Computed values

GGA-PBEsol predicts that polar orthorhombic (Pca21) Hf0.5Zr0.5O2 with Si on 6.25% of the cation sites ((001) film at -2% biaxial strain, one quasi-random Hf15Zr15Si2O64 cell, single domain, axis 1 the long one and 3 along the polarization as counted from fluorite) (remark: not checked against measurements) has a d33,f along the film normal of -3.55 pm/V. LC-ωPBE-D3(BJ)/SMD//B3LYP-D4 predicts that the aqueous cleavage of the Si-N bond of Si(NHSiH3)3-NH2 (a cluster model of silicon nitride) by water (helped by NH4⁺) (3 added explicit waters, c(etchant) = 1 mol/L, along the associative path) (remark: this method missed its lab check; the vibrations don't confirm a saddle) has a Gibbs free energy of the first transition state (Si-O bond formation and H transfer) relative to the separated reactants at 25 °C of 55.5 kJ mol⁻¹. harmonic transition-state theory on optB88-vdW//rev-vdW-DF2 predicts that the surface reaction MoBr₄* + SiI₃* ⟶ MoBr₃* + SiBrI₃* on the Si-terminated tetragonal MoSi₂(112) slab (remark: the same calculation in rev-vdW-DF2 missed its lab check on barriers; close to its periodic image, so may depend on the cell's size; the path may rise further; only an estimate, as no saddle converged) has a lg(kf/s⁻¹) at 200 °C, site-normalised, unit coverages of -4.2, a lg(kf/s⁻¹) at 300 °C, site-normalised, unit coverages of -1.3, a lg(kf/s⁻¹) at 400 °C, site-normalised, unit coverages of 0.8 and a log10 of the reverse reaction rate per site in s⁻¹ at unit coverages and 300 °C of -3.9. ωB97X-D3(BJ) gives an intermediate in the gas-phase exchange of ligands between RuCl₂(CO)₃ and AlH₃ to give RuHCl(CO)₃ and AlH₂Cl (on the singlet surface, new bonds made with the old ones still present) an aluminum–chlorine distance for the bond that the reaction forms of 2.23 Å and a Mayer bond order (MBO) of the Al–Cl bond created during the reaction of 0.72. r²SCAN-D4//ωB97X-D3(BJ) gives the gas-phase dissociative electron attachment e⁻ + SnCl4(NMe3) → SnCl3(NMe3) + Cl⁻ (remark: not checked against measurements) an Eth (thermochemical, 0 K) of -0.31 eV. RPBE predicts that a 4-atom Ir cluster on bare TiC(100) (unreacted with the surface) (remark: the same calculation in r2SCAN+rVV10 missed its lab check) has an energy of the heaped or upright form less the flat-lying form of 0.75 eV. BEEF-vdW on rev-vdW-DF2 geometries predicts that an ordered monolayer of the silanetriol C10H7F17O3Si (O-H* + R-Si(OH)3 → O-Si(OH)2R* + H2O, R = 1H,1H,2H,2H-perfluorodecyl) on hydroxylated α-Al2O3(0001), with 15.3 bridging OH per nm² (remark: this kind of calculation missed its lab check; the silanes aren't cross-linked) has an optimal packing density in terms of energy per molecule, comparing 2.56 and 3.41 of 2.56 molecules/nm². r²SCAN+rVV10 on rescaled rev-vdW-DF2 geometries gives Sb in place of one Ti atom 4.0 Å below the Al-terminated Al3Ti(110) surface (Sb relaxes off the site) (remark: the same calculation in rev-vdW-DF2 missed its lab check on pure metals) a substitution energy E_sub with SbH₃ gas minus 3/2 H₂ as the Sb reservoir and solid Ti as the Ti reservoir of 1.34 eV. r²SCAN+rVV10 predicts that the reaction [C4H9S]* + HfCl4 → Cl* + [C4H9S]HfCl3* at a full inhibitor layer of butanethiol (bound by BuSH + OH* → C4H9S* + H2O; 3.1 per nm²), less one molecule per cell, on amorphous Ta₂O₅ with 4.7 OH/nm² (1.27 nm² supercell) (remark: not checked against measurements; an unconfirmed saddle; one patch of a glass that a learned potential made; the slab has a lower form) has an apparent activation energy relative to the separated reactants of -0.99 eV and an activation energy from the adsorbed state of 0.82 eV. ωB97M-V//r²SCAN+rVV10 predicts that the reaction Hf(Me2amd)* + F* + H(Me2amd)(g) → Hf(Me2amd)2* + HF(g) (Me2amd = N,N'-dimethylacetamidinate) at a top Hf atom (originally bonded to 6 F) on HfF₄(100) (1.52 nm² surface cell) (remark: not checked against measurements; a state may be metastable) has a ΔE of ligand uptake of 0.13 eV. r²SCAN gives a substitutional niobium impurity at the silicon site (Nb_Si) in beta-trisilicon tetranitride (charge +1, atom: N with 2 Si at 1.75 Å and 1 Nb at 1.92 Å, 1.9 Å from the defect) a ground-state partial charge on nitrogen from Bader analysis of -1.98 e and a shift in the QTAIM atomic charge of N from its value in the defect-free crystal of 0.33 e. r²SCAN gives a Zn atom (bonded to 4 O; 2.96 Å from the defect) at an O vacancy holding two H (charge +2; as one H on metal and a hydroxyl; the missing O was bonded to 2 In and 2 Zn; nearest metals In at 2.2 Å, In at 2.6 Å, Zn at 2.7 Å, Zn at 3.0 Å and In at 3.8 Å) in a-In–Ga–Zn–O with cation ratio In:Ga:Zn = 2:1:2 (remark: not checked against measurements; a learned potential made the glass; the structure isn't a minimum in HSE06; without the cell's charged background, about 0.2 eV higher per unit of positive charge; with the core hole its sign may differ) an initial-state Zn 1s core-level binding energy shift relative to the Zn average in the defect-free film of 0.07 eV and an initial-state chemical shift of the Zn 1s XPS binding energy from the same atom's defect-free value of 0.21 eV. HSE predicts that O vacancy in the vicinity of the a-SiO₂/a-Al₂O₃ interface (0.5 Å deep in the a-SiO₂ layer measured from interface 1, bonded to 1 Al and 1 Si) (remark: one site in one model; a metastable level; this method missed its lab check; includes rebonding) has a vertical transition level relative to the a-Al₂O₃ valence band maximum, q = +2 → +1 of 5.09 eV, an energy gained by relaxing the defect in charge state +1 from the geometry of charge state +2 of 2.40 eV and a ΔQ = (Σ mi ΔR_i²)^½ between charge states +2 and +1 of 7.7 amu^½ Å. PBE0-D3(BJ) gives gaseous Ge(NEt2)4 a d(Ge-N), centre to ligand of 1.830 Å, an intrinsic atomic orbital charge on the central Ge of 1.30 e and a Bader partial charge on the Ge centre of 2.22 e. RPBE//rev-vdW-DF2 gives Al(CH₃CH(CH₂)CH₃)(Me-amd)* → Al(Me-amd)* + CH₃CH(CH₂)CH₃* on the Al/Rh-terminated RhAl(110) surface (Me-amd: N,N'-dimethylacetamidinate) an activation barrier relative to the adsorbed reactant of 0.37 eV. r²SCAN gives the polar Pca2₁ phase of ZrO₂ with 3.12 cat.% Ca and compensating vacancies on 1.56% of O sites (biaxially strained (+3%) (111) film, single Zr₃₁CaO₆₃ SQS, coherent polarization reversal by exchange of the polar and nonpolar spacer layers) (remark: not checked against measurements) a ΔEsw (switching barrier) of 13.3 meV per formula unit, an energy offset of the reversed-polarization state from the starting state, without dopant migration of 8.4 meV per formula unit and a switched charge density along c divided by two (Ps) of 35.9 μC/cm2. r²SCAN+rVV10//rev-vdW-DF2 gives O adsorbed on the Ru(0001) surface with 1.9 preadsorbed EtCp ligands per nm² (surface cell area 1.59 nm²) (remark: the same calculation in rev-vdW-DF2 missed its lab check on clean surfaces; the clean surface's cell may differ in width) a change in adsorption energy relative to the clean surface (positive = weaker binding) of 0.12 eV. r²SCAN+rVV10 gives an unsupported 3-cation-layer (001) slab cleaved from ferroelectric o-ZrO₂ (Pca21) (uncapped clean surfaces, c-axis polar, sides named for the polarization inherited from the bulk on cutting) (remark: not checked against measurements) a parent bulk phase energy with the monoclinic (P21/c) bulk set to zero of 34.8 meV per cation. PBE0-D3(BJ)//ωB97X-D3(BJ) gives the gas-phase dissociative electron attachment e⁻ + ZnMe(vinyl) → Zn(vinyl) + CH3⁻ (remark: not checked against measurements) an Eth (thermochemical, 0 K) of 3.16 eV. PBE0-D3(BJ)/SMD//B3LYP-D4 gives the cleavage of the Si–O bond by HF in water for the SiF₃-OSi(OH)₂F cluster model of SiO₂ (3 added explicit waters, c(etchant) = 1 mol/L, along the associative path) (remark: this method missed its lab check) a free energy of the Si–O bond-breaking transition state TS4 relative to the isolated reactants at 25 °C of 17.4 kJ mol⁻¹ and a ΔGPC relative to isolated reactants (T = 25 °C) of 7.5 kJ mol⁻¹. scalar-relativistic r²SCAN gives an isolated neutral Sr–Sr atom pair (pair potential normalized to the Coulomb repulsion of the bare nuclei, lowest electronic state obtained) (remark: not checked against measurements) a screening function at an interatomic distance of 2.2 Å of 0.000471, a screening function at an interatomic distance of 2.4 Å of 0.000319, a screening function at an interatomic distance of 2.6 Å of 0.000230, a screening function at an interatomic distance of 2.8 Å of 0.000176, a screening function at an interatomic distance of 3 Å of 0.000133 and a screening function at an interatomic distance of 3.25 Å of 7.75e-05. HSE predicts that a defect pair of hydrogen in an interstitial position and nitrogen in an interstitial position (Hᵢ–Nᵢ) in monoclinic hafnium dioxide [P2₁/c, No. 14] (charge -1, spin 1/2, about C1 symmetry, nucleus: O with 4 Hf at 2.10 to 2.28 Å and 1 H at 2.20 Å, 2.58 Å from the atom with the most spin) (remark: this charge is never the stable one) has a ¹⁷O A_iso of -9.84 MHz, an axial component of the ¹⁷O hyperfine tensor, (A∥ − A_iso)/2 of -2.82 MHz, an e²qQ/h for ¹⁷O of -1.05 MHz, a η of 0.38, an integrated spin magnetization in the atom's Voronoi volume of 0.016 electrons and a s-orbital spin population in the atom's PAW sphere of 0.001 electrons. a collision-limit estimate on PBE0-D3(BJ) gives the gas-phase reaction AlEt3(NH2Me) → AlEt3 + MeNH2 (remark: not checked against measurements) a log10 of the upper-bound first-order rate constant (s⁻¹) in the high-pressure limit at 200 °C of 6.1, a log10 of the upper-bound first-order rate constant (s⁻¹) in the high-pressure limit at 300 °C of 8.2 and a log10 of the upper-bound first-order rate constant (s⁻¹) in the high-pressure limit at 400 °C of 9.7. CCSD(T)//ωB97X-D3(BJ) gives the reaction RhCl₂(NH₂)(g) → RhCl(NH₂)(g) + Cl(g) (remark: not checked against measurements; some of this molecule's thresholds have a large triples correction; a ground state's spin is unsure) a bond cleavage energy at 0 K of 2.93 eV.